## SrCaLa$_2$Pt$_8$ (C2/m, #12)
PBEsol results
density of states within about 0.4 eV of the Fermi energy: 0.653 states/eV per atom
VRH shear modulus G: 25.42 GPa
Hill Young's modulus E$_H$: 70.65 GPa
ω$_{max}$(Γ) of the simulation cell: 203.8 cm-1
ΔH$_{mix}$ relative to CaLaPt$_4$ (Immm) and SrLaPt$_4$ (Immm): 2.686 meV/atom
Poisson's ratio (Hill): 0.389

## Mo3Mn3Ir3SiGe2 (Imm2)
r²SCAN+rVV10 results
remark: doubtful
density of states within about 0.4 eV of the Fermi energy: 0.314 states/eV per atom
spin polarisation near the Fermi level: 61.88 %
largest on-site spin moment: 3.183 μ_B
ΔH$_{mix}$ relative to MoMnIrSi (F$\bar{4}$3m) and MoMnIrGe (F$\bar{4}$3m): 0.473 meV/atom

## VW$_2$TiSi$_8$ (P4/mmm, #123)
r2SCAN results
density of states within about 0.4 eV of the Fermi energy: 0.286 states/eV per atom

## Ni$_2$Pt$_2$Al (C2/m, #12)
PBEsol results
density of states within about 0.4 eV of the Fermi energy: 1.108 states/eV per atom
ω$_{max}$(Γ) of the simulation cell: 333.3 cm-1
ΔH$_{mix}$ relative to Ni$_4$Al (I4/m) and Pt$_4$Al (I4/m): -73.57 meV/atom

## LuCu$_2$O$_4$ (I4$_1$/a, #88)
HSE06 results
density of states within about 0.4 eV of the Fermi energy: 0.131 states/eV per atom
spin polarisation near the Fermi level: 100 %
largest on-site spin moment: 0.480 μ_B

## TaNbTe$_2$ (P$\bar{6}$2m, #189)
PBEsol results
density of states within about 0.4 eV of the Fermi energy: 0.699 states/eV per atom
VRH shear modulus G: 68.00 GPa
Hill Young's modulus E$_H$: 175.1 GPa
ω$_{max}$(Γ) of the simulation cell: 237.2 cm-1
ΔH$_{mix}$ relative to NbTe (P$\bar{6}$m2) and TaTe (P$\bar{6}$m2): -5.139 meV/atom
Poisson's ratio (Hill): 0.287

## Co2Al3Si (Pn-3m)
PBEsol results
density of states within about 0.4 eV of the Fermi energy: 0.622 states/eV per atom
VRH shear modulus G: 55.04 GPa
Hill Young's modulus E$_H$: 146.0 GPa
ω$_{max}$(Γ) of the simulation cell: 368.4 cm-1
ΔH$_{mix}$ relative to CoSi$_2$ (Fm$\bar{3}$m) and CoAl$_2$ (Fm$\bar{3}$m): -9.201 meV/atom
Poisson's ratio (Hill): 0.326

## V$_2$TeSe$_3$ (P$\bar{3}$m1, #164)
r²SCAN+D3(BJ) results
density of states within about 0.4 eV of the Fermi energy: 0.567 states/eV per atom
spin polarisation near the Fermi level: 72.22 %
ω$_{max}$(Γ) of the simulation cell: 307.3 cm-1
largest on-site spin moment: 1.457 μ_B

## TaNb$_3$Au$_6$ (Amm2, #38)
LDA results
density of states within about 0.4 eV of the Fermi energy: 0.723 states/eV per atom

## Zr$_6$CO$_5$ (P4/mmm, #123)
HISS results
density of states within about 0.4 eV of the Fermi energy: 0.253 states/eV per atom

## Sc5FePo6 (P-31m)
PBEsol+SOC results
remark: not the ground state
density of states within about 0.4 eV of the Fermi energy: 0.886 states/eV per atom
largest on-site spin moment: 2.699 μ_B
largest single-atom μ$_{orb}$ (magnitude): 0.191 μ_B

## TiNi$_2$Al$_9$ (P$\bar{1}$, #2)
optB86b-vdW results
density of states within about 0.4 eV of the Fermi energy: 0.473 states/eV per atom

## ZrTi$_3$Ta$_4$Si$_4$ (I4mm, #107)
optB88-vdW results
density of states within about 0.4 eV of the Fermi energy: 0.564 states/eV per atom

## SrCa$_3$Ag$_6$Ga$_2$ (R3m, #160)
r2SCAN results
density of states within about 0.4 eV of the Fermi energy: 0.462 states/eV per atom

## W$_2$TiMoSe$_8$ (Pmm2, #25), under +0.75% shear between [010] and [100]
HSE06 results
density of states within about 0.4 eV of the Fermi energy: 0.205 states/eV per atom

## Cs2PdCuCl6 (I4/mmm)
HISS results
density of states within about 0.4 eV of the Fermi energy: 0.202 states/eV per atom

## Hf$_2$SbAsBi$_2$ (P4mm, #99)
revTPSS results
remark: doubtful
density of states within about 0.4 eV of the Fermi energy: 0.274 states/eV per atom

## La$_4$Pb$_3$GeO$_4$ (I4mm, #107), cell parameters taken from La$_4$SnPb$_3$O$_4$
PBEsol results
remark: doubtful
density of states within about 0.4 eV of the Fermi energy: 0.331 states/eV per atom

## Ca$_8$CoPt (Fm$\bar{3}$m, #225)
r²SCAN-L results
density of states within about 0.4 eV of the Fermi energy: 0.750 states/eV per atom

## BaCa4Zn (P4/mmm)
PBEsol results
density of states within about 0.4 eV of the Fermi energy: 1.169 states/eV per atom

## La$_2$Ni$_2$AsP (Amm2, #38)
r2SCAN results
density of states within about 0.4 eV of the Fermi energy: 0.480 states/eV per atom

## HfCu$_3$SeS$_3$ (R3m, #160)
HSE06 results
density of states within about 0.4 eV of the Fermi energy: 0.624 states/eV per atom
ΔH$_{mix}$ relative to HfCu$_3$S$_4$ (P$\bar{4}$3m) and HfCu$_3$Se$_4$ (P$\bar{4}$3m): -4.750 meV/atom

## SrLaAu$_4$ (Cmmm, #65)
r2SCAN results
density of states within about 0.4 eV of the Fermi energy: 0.556 states/eV per atom
ω$_{max}$(Γ) of the simulation cell: 132.7 cm-1

## BaAg$_2$Sn$_2$ (Fmmm, #69)
HSE12s results
density of states within about 0.4 eV of the Fermi energy: 0.345 states/eV per atom

## HfZr$_3$Ge$_4$ (Cm, #8)
rev-vdW-DF2 results
density of states within about 0.4 eV of the Fermi energy: 0.376 states/eV per atom

## Mo$_3$WN$_2$ (Pmm2, #25)
HSE06 results
density of states within about 0.4 eV of the Fermi energy: 0.295 states/eV per atom
ω$_{max}$(Γ) of the simulation cell: 618.5 cm-1
ΔH$_{mix}$ relative to Mo$_2$N (Pmmn) and W$_2$N (Pmmn): -11.04 meV/atom

## Ta$_4$Nb$_3$ (P6/mmm, #191)
LDA+SOC results
density of states within about 0.4 eV of the Fermi energy: 1.042 states/eV per atom

## Ga7P2Bi3Sb2 (R3m)
LDA results
density of states within about 0.4 eV of the Fermi energy: 0.095 states/eV per atom

## Ca$_2$CoNi$_2$ (C2/m, #12)
HSE06 results
remark: not the ground state
density of states within about 0.4 eV of the Fermi energy: 0.391 states/eV per atom
largest on-site spin moment: 2.038 μ_B

## NiAu$_4$ (I4/m, #87)
HISS results
remark: doubtful: the average over energy may be far from the value at the Fermi level itself, and can even change the other way
density of states within about 0.4 eV of the Fermi energy: 0.321 states/eV per atom

## Ti$_6$Mn$_3$TlIn$_2$ (Cmmm, #65)
r2SCAN results
density of states within about 0.4 eV of the Fermi energy: 0.534 states/eV per atom

## Ba$_2$TaNbO$_6$ (Fm$\bar{3}$m, #225)
LDA results
density of states within about 0.4 eV of the Fermi energy: 0.246 states/eV per atom